Computed values

Zn impurity in nickel monosilicide (Pnma) (rich limits set by the pure elements or spontaneous vacancies, ignoring other compounds) was studied in r2SCAN (remark: this method missed its lab check), where its equilibrium activation energy for diffusion by the Si vacancy mechanism, relative to its most stable site (Ni-rich limit) equals 2.17 eV and its equilibrium E_a for Si-vacancy-assisted diffusion from the ground-state site, Si-rich equals 3.12 eV.
Within optB86b-vdW on r²SCAN geometries, Ag impurity in tantalum disilicide (P6₂22) (rich limits set by the pure elements or spontaneous vacancies, ignoring other compounds) (remark: the same calculation in r2SCAN missed its lab check) is found to have an equilibrium activation energy for diffusion by the Si vacancy mechanism, relative to its most stable site (Ta-rich limit) of 2.08 eV and an equilibrium E_a for Si-vacancy-assisted diffusion from the ground-state site, Si-rich of 2.76 eV.